Q: What does r²SCAN give for orthorhombic ordered Ta0.5Nb0.5As0.5Sb0.5 [#25] (remark: without LO-TO splitting)?
A: The top optical phonon is 254 cm-1.

Q: What does PET-MAD-S 1.6 (machine-learned potential) give for GaB3N4 [Pm] (on the lattice of ScB3N4) (remark: without LO-TO splitting)?
A: The top optical phonon is 1211 cm-1.